Computed values

With MACE-MPA-0 (machine-learned potential), we obtain for ordered Ag2PbSi0.5Ge0.5S4 in C2, No. 5 (remark: doubtful: the cell and its end members may not have kept one structure) an enthalpy of mixing ΔH_mix from the Aem2 end members Ag2PbGeS4 and Ag2PbSiS4 of -3.505 meV/atom.